## CsAuSb (Cmce)
r2SCAN results
ΔHf: -0.57 eV/atom

## B2CoOsW2 (Pmc21)
r2SCAN results
ΔHf: -0.21 eV/atom

## CmBO3 (Pna21)
r2SCAN+rVV10 results
ΔHf: -3.18 eV/atom

## Ce2CrReN6 (I4mm)
r2SCAN results
ΔHf: -0.89 eV/atom

## NaIn4Br5 (Cmcm)
r2SCAN+rVV10 results
ΔHf: -0.92 eV/atom

## As4Cu4Ti5 (I4/m)
r2SCAN results
ΔHf: -0.66 eV/atom

## BCoO3 (R-3c)
PBE results
ΔHf: -1.61 eV/atom

## H3O3V (Cc)
r2SCAN results
ΔHf: -1.60 eV/atom

## CaFe2O5 (Pmmn)
r2SCAN results
ΔHf: -1.87 eV/atom

## Pd3Sb (Pmma)
r2SCAN results
ΔHf: -0.39 eV/atom

## BeMg3N4Zn2 (I212121)
HSE06 results
ΔHf: -0.50 eV/atom

## NpTe (Fm-3m)
r2SCAN results
ΔHf: -1.33 eV/atom